Computed values

crystal; case; method; remark; result
the fcc Cu(001) / 7 Cl atoms per nm² / fcc Cu(001) junction; listed from the bottom up, close-packed rows parallel; r²SCAN; "this method missed its lab check; an idealized interface"; work of separation for the easiest cleavage plane 0.45 J/m²
(-301) twin interface in monoclinic HfO2; -; HSE; "not checked against measurements; a lower structure may exist"; work of separation 2.49 J/m²
symmetrical tilt grain boundary (11-25)[1-100] in hcp titanium; -; r²SCAN; "not checked against measurements; r2SCAN puts another bulk phase lower; a lower structure may exist; the work of separation may be too high; may not be converged; may depend on the cell's size; the boundary is a wide layer"; work of separation 3.68 J/m²
(50-54) twin boundary of TaN in its WC-type structure; -; r²SCAN; "not checked against measurements; a lower structure may exist; the cut leaves faces that lie above the crystal's plain ones"; work of separation 4.20 J/m²
Σ57 (445)[1-10] symmetric tilt grain boundary in fcc Al; -; RPBE; not checked against measurements; work of separation 1.22 J/m²
Σ35 (513)[11-2] symmetric tilt grain boundary in fluorite NiSi2; -; r²SCAN; "not checked against measurements; a lower structure may exist; the cut leaves faces that lie above the crystal's plain ones"; work of separation 2.17 J/m²
symmetrical tilt grain boundary (22-45)[1-100] in hcp zirconium; -; RPBE; "not checked against measurements; the work of separation may be too high; may not be converged; may depend on the cell's size; the boundary is a wide layer"; work of separation 2.69 J/m²
F at 6.9 atoms per nm² sandwiched by CsCl-type NiAl(110) on either side; listed from the bottom up, close-packed rows parallel; GGA-PBEsol; "the same calculation in r2SCAN missed its lab check; an idealized interface; a lower structure may exist"; work of separation for the easiest cleavage plane 2.08 J/m²